Simulation summary

LAK on r²SCAN geometries gives an O atom (bonded to 1 In, 1 Ga and 2 Zn; 3.82 Å from the defect) at interstitial H (charge -1; as H on metal; nearest metals Zn at 1.7 Å, Zn at 1.9 Å, Zn at 2.1 Å, Ga at 2.7 Å and Zn at 2.7 Å) in reduced-density amorphous InGaZnO4 (ρ = 5.53 g cm⁻³) (remark: such values missed their lab check; a learned potential made the glass; usually not the lowest form at this charge) a C_Q(¹⁷O) of -2.07 MHz.